First-principles data

| Formula | Case | Theory | Remark | Result |
|---|---|---|---|---|
| Si-O bond cleavage in Si(CH₂CH₂CF₃)(OH)₂-OSiH₃ by HF₂⁻ in water (cluster model of a low-k film or silane monolayer) | 3 extra explicit H2O, [etchant] = 1 M, associative pathway | r²SCAN-D4/SMD//B3LYP-D4 | this method missed its lab check; the change with temperature is unreliable | log10 of the per-bond transition state theory rate in s⁻¹ at 80 °C in 1 M etchant 3.2 |
| aqueous hydrolysis of Si(OH)₂F-OH at the Si–O linkage | in neat water with 3 additional explicit waters, associative route | r²SCAN-D4/SMD//B3LYP-D4 | this method missed its lab check; the change with temperature is unreliable | log₁₀(k_TST/s⁻¹) per bond (pure H₂O, 80 °C) 4.8; log₁₀(k_TST/s⁻¹) per bond (pure H₂O, 160 °C) 4.4 |